Crystal; Space group; Case; Method; Remark; Result; measured
NbWO₄; Cmmm; -; DFT-LDA; doubtful: it includes the strain energy of another functional's geometry; energy of formation -2.7 eV/atom; -
LiCuClBr; P3m1; (112̄0) surface plane, 9.7 Å thick layer; DFT (PBE); -; calculated band gap 2.2 eV; -
TaMoSe₄; P6̄m2; Se-site As (next to 3 Ta), 1-in-16 replacement; r²SCAN+D3(BJ)-ATM+SOC; -; density of states within about 0.4 eV of the Fermi level 0.345 states/eV per atom; -
Ge; P6₃/mmc; (0001) surface plane, 5.0 Å thick layer; LDA (VWN); doubtful: it includes the strain energy of another functional's geometry; surface energy 0.4 J/m2; Ge (Fd-3m): surface energy = 1.06 J/m² ({111} implied)
IrPtSi₂; Pmc2₁; neutral Ir vacancy, 32 atoms per supercell; DFT (PBEsol); -; "mean outward shift of the defect site's first shell of neighbours -0.053 Å; largest shift of a host atom 0.133 Å"; -
WAs₂; C2/m; (100) surface plane, 4.0 Å thick layer; DFT (PBEsol); -; work function 4.6 eV; -
PbCdTe₂; R3m; sheet, thickness of 3 layers; PBE+D3(BJ); -; cleavage energy 0.3 J/m2; -
In₂AlAs₃; P3m1; (112̄0) surface plane, 8.5 Å thick layer; DFT (PBE); -; calculated band gap 1.1 eV; -
ordered Ta₀.₅Nb₀.₅C; P4/mmm; -; DFT (PBEsol); without LO-TO splitting; top optical phonon 623 cm-1; -
TaNbW₂Mo₂; Amm2; (010) surface plane, 6.8 Å thick layer; SevenNet-l3i5 (machine-learned potential); -; surface energy 2.4 J/m2; -
HfZrSe₂Te₂; Pm; sheet, thickness of 2 layers; DFT-LDA; -; density of states within about 0.2 eV of the Fermi level 0.220 states/eV per atom; -
GeBi₂Te₄; -; neutral Bi vacancy (site 2 of 2) in a sheet, supercell of 28 atoms at an in-plane biaxial strain of +1%; DFT (PBEsol); -; "height between the outermost atoms 10.98 Å; mean outward shift of the defect site's first shell of neighbours -0.158 Å; largest shift of a host atom 0.313 Å"; -
NaAlSi; -; (100) film, t ≈ 8 Å, outermost Al atoms replaced with Sn; r2SCAN meta-GGA; -; work function 3.8 eV; -
TaNb₂P₃; P6̄m2; Nb-site Hf, 1-in-8 replacement; DFT (PBE); -; substitution energy 0.0 eV; -
TaAsP; C2/m; (100) surface plane, 8.0 Å thick layer; DFT (PBEsol); -; "mean distance to the nearest neighbour 2.502 Å; distance between the film's outermost nuclei 6.995 Å; shortest distance between two atoms 2.358 Å"; -
LiAsSe₂; C2/m; (110) surface plane, 16.2 Å thick layer; HSE06@PBE; -; electron affinity 4.8 eV; -